First-principles data

crystal & space group & expt. & theory & magnetization M [Bohr magnetons per atom] \\
\hline
orthorhombic CuF$_2$ & No. 65 & - & r²SCAN & 0.0 \\
rhombohedral Cr$_3$GaMg$_2$S$_8$ & No. 166 & - & r²SCAN & 0.0 \\
monoclinic MnRh$_2$Zn$_6$ & No. 12 & - & r²SCAN & 0.0 \\
Li2UTiS4 & P2/m & - & r²SCAN & 0.0 \\
MnPt12Sb3 & P4/mmm & - & r²SCAN & 0.0 \\
Rb2TaNiSe4 & Fddd & - & r²SCAN+rVV10 & 0.0 \\
triclinic C$_4$Fe$_{11}$Mo & No. 1 & - & r²SCAN & 1.6 \\
monoclinic Au$_5$Ni & No. 12 & - & r²SCAN & 0.0 \\
hexagonal GaNbNi$_2$ & No. 194 & - & r²SCAN & 0.1 \\
hexagonal Cu$_3$Ni$_3$Zn & No. 176 & - & r²SCAN & 0.0 \\
tetragonal Sn$_2$Ti$_5$W & No. 139 & - & r²SCAN & 0.0 \\
monoclinic Br$_6$LiU & No. 5 & - & r²SCAN+rVV10 & 0.0 \\
GdOs2 & P63/mmc & saturation moment per atom 2.23 μB (MgZn2 type, 0 K) & r²SCAN & 2.2 \\
Mn3AlTe6 & Pm & - & r²SCAN+rVV10 & 1.2 \\
Tl2CdCoF6 & P2/m & - & r²SCAN+U & 0.0 \\
CuB2C8N8 & C2/m & - & r²SCAN+rVV10 & 0.1 \\